Simulation summary

* tungsten (Im-3m, cubic), randomly distributed Mg_W substitutional defects, defect-to-lattice-site ratio 6.0:100: DFT-PBEsol shortest Mg–Mg distance 2.70 Å, minimum Mg–W nearest-neighbor distance 2.73 Å, shortest W–W distance 2.61 Å